Simulation summary

Formula; Theory; Coverage of adsorbed oxygen [ML]
oxygen adlayer formed by exposing Ru(0001) to 100 langmuirs of O2 at 300 K; kinetic Monte Carlo on PET-MAD (a learned potential); 0.91